{"formula": "Ba2AuInO4", "sg": "P4/mmm", "xc": "r2SCAN", "hydrostatic bulk modulus [GPa]": 94.3}
{"formula": "Ga₉Ir₂La", "sg": "P6/mmm", "xc": "r2SCAN", "hydrostatic bulk modulus [GPa]": 93.1}
{"formula": "SnZrLa", "sg": "P4/nmm", "xc": "r2SCAN", "hydrostatic bulk modulus [GPa]": 64.4}
{"formula": "Ba₆AsP₂N", "sg": "P2₁/c", "xc": "r2SCAN+rVV10", "hydrostatic bulk modulus [GPa]": 33.2}
{"formula": "IrYbSb", "sg": "Pnma", "xc": "r2SCAN", "hydrostatic bulk modulus [GPa]": 115}
{"formula": "InBiBa₂O₆", "sg": "Pn-3", "xc": "r2SCAN", "hydrostatic bulk modulus [GPa]": 130}
{"formula": "CuPt-ordered GaAs₀.₅P₀.₅", "xc": "r2SCAN", "hydrostatic bulk modulus [GPa]": 79.6}
{"formula": "SrHf₄As₆O₂₄", "sg": "R-3", "xc": "r2SCAN", "hydrostatic bulk modulus [GPa]": 47.2}